DFT results

* La2Rh4GaSn3 (P-4m2): DFT-r2SCAN real permittivity ε′ at 633 nm 0.56, ε2 at 633 nm 15
* intermetallic Ca4PtCu3 (Pmm2): DFT-r2SCAN average Bader charge of Ca 1.33 e, average Bader charge of Pt -1.85 e, average Bader charge of Cu -1.15 e
* intermetallic Zr2NbPt (P4/mmm): DFT-r2SCAN real permittivity ε′ at 633 nm -7.7, ε2 at 633 nm 25
* intermetallic La2Fe9Al (Cmmm): DFT-r2SCAN number of 5d electrons per lanthanum atom in filled states 2.6, occupied La 5d band centre relative to EF -2.36 eV, number of 4f electrons per lanthanum atom in filled states 0.2, occupied La 4f band centre relative to EF -1.55 eV, number of 3d electrons per iron atom in filled states 6.7, occupied Fe 3d band centre relative to EF -2.36 eV
* Gd6NpO12 (R-3): r2SCAN+U magnetic moment at the Np site 1.07 μ_B
* Rh3SiB (P21/m): DFT-r2SCAN B0 238 GPa
* intermetallic Cr2MnFeAl2 (P4mm): DFT-r2SCAN resistivity × MFP, worst axis 100 ×10⁻¹⁶ Ω m²
* intermetallic NbCo4Ni (F-43m): DFT-r2SCAN elastic tensor component C11 292 GPa, elastic tensor component C12 158 GPa, elastic tensor component C44 86.0 GPa